Simulation summary

HISS run on As vacancy with added F near the interface of Al₂O₃ on In₀.₅Ga₀.₅As(001) terminated by arsenic, 1.1 Å beneath the top (001) surface of In₀.₅Ga₀.₅As, As-terminated, in contact with Al₂O₃, interface 1 (remark: one site in one model; the same calculation in HSE06 missed its lab check) finished: defect transition level (+2/0) above EV of In₀.₅Ga₀.₅As = 0.71 eV